Calculated properties

4H-SiC in P63mc, vacancy of Si, 4H polytype, charge -2, spin 1, on the quasi-cubic site of Si, about Cs symmetry, nucleus: C with 3 Si at 1.82 Å, 3.37 Å from the atom with the most spin, mean of 2 alike by r2SCAN on HSE06 geometries (remark: not fully relaxed) -> net spin within the atom's Voronoi cell 0.503 electrons